Simulation summary

Q: What does r2SCAN give for EuPdGe3 [I4mm]?
A: The net spin moment is 1.36 μ_B/atom.